Calculated properties

We ran HSE06-D3(BJ) on the band of the O-H stretch of weakly hydrogen-bonded OH bonded to Si (the higher in wavenumber of 2 such; 3 modes per cell) at the reacting site before the step O-H* + HfI4 → O-HfI3* + HI on α-cristobalite SiO2(101) with 4.9 single silanols per nm² (1.6 nm² cell) (remark: such values missed their lab check in r2SCAN+rVV10) and found that its harmonic wavenumber (intensity-weighted mean) is 3840 cm-1.